At the optPBE-vdW level, C10H10Cl4N2Pt (space group C2/m) (at 1.5 GPa) shows a calculated energy band gap of 0.78 eV.

According to rev-vdW-DF2, H4Si (space group C2/c, #15) (P = 6 GPa) has a median of the energy distribution of optical transitions of 7.893 eV.

According to revTPSS, FeLa2P3Rh4 (space group P-4m2, #115) has a magnetic moment of 0.30 Bohr magnetons per atom.

According to DFT-PBEsol, Cs2IrCl4IBr (space group I4mm) has an average volume per atom of 30.9 A^3/atom.